Calculations on cleavage of hydrogen from surface-bound SiH3CH3, with SiH2CH3 and H both staying adsorbed, on Mo5Si3(110) terminated by silicon with r2SCAN+rVV10//rev-vdW-DF2 (remark: the same calculation in rev-vdW-DF2 missed its lab check; the barrier may be too low, as DFT didn't follow the whole path; it probably has a faster way to split) yield an activation barrier from the adsorbed reactant of 0.03 eV and an energy of the transition state relative to the gas-phase reactant of -1.35 eV.